DFT results

HISS gives Y on Si's site in β-Si3N4 in P63/m (net spin 1 μB at charge -2 and 0 μB at charge -3, in a metastable form at charge -2) (remark: one charge is never the lowest (negative U); such values missed their lab check) a luminescence band width at 0 K for capture of a hole by the defect with charge -3 of 0.62 eV.

DD-r²SCAN gives the Pd_Si defect in α-quartz SiO2 (overall spin moment 2 μB when the defect charge is 0, 1 μB when it is -1, metastable arrangement when it is 0) (remark: a lower state was found; such values missed their lab check) a photoluminescence linewidth at 0 K for recombination of a conduction-band electron with the defect in charge state 0 of 0.57 eV and a luminescence band width at 0 K for capture of a hole by the defect with charge -1 of 0.56 eV.

HISS gives Ir on Hf's site in monoclinic HfO2 in P21/c (net spin 1 μB at charge 0 and 0 μB at charge -1) (remark: such values missed their lab check) a photoluminescence linewidth at 0 K for recombination of a conduction-band electron with the defect in charge state 0 of 0.54 eV.

r²SCAN gives the Ir_i defect in alpha-Al2O3 in R-3c (overall spin moment 0 μB when the defect charge is +3, 1 μB when it is +2, metastable arrangement when it is +3) (remark: the same atoms are lower as another defect; such values missed their lab check) a luminescence band width at 0 K for capture of a hole by the defect with charge +2 of 0.81 eV.

r²SCAN gives Ti on Si's site next to a vacancy of C in 4H-SiC in P63mc (on the hexagonal site of C and the quasi-cubic site of Si, net spin 1 μB at charge -1 and 0 μB at charge -2) (remark: such values missed their lab check) a luminescence band width at 0 K for capture of a hole by the defect with charge -2 of 0.38 eV.

DD-r²SCAN gives the C_i defect in monoclinic Ga2O3 (overall spin moment 1 μB when the defect charge is +1, 0 μB when it is 0, metastable arrangement when it is +1) (remark: one charge is never the lowest (negative U); the host also self-traps holes; such values missed their lab check) a luminescence band width at 0 K for capture of a hole by the defect with charge 0 of 0.58 eV.

DD-r²SCAN predicts that Au on Si's site next to In on Si's site in diamond cubic Si in Fd-3m (net spin 1 μB at charge -1 and 0 μB at charge -2) (remark: such values missed their lab check) has a luminescence band width at 0 K for capture of a hole by the defect with charge -2 of 0.10 eV.

HSE predicts that the Pt_Ga defect in wurtzite GaN (net spin moment: 2 μB for charge -1, 1 μB for charge -2) (remark: such values missed their lab check) has a luminescence band width at 0 K for capture of a hole by the defect with charge -2 of 0.34 eV.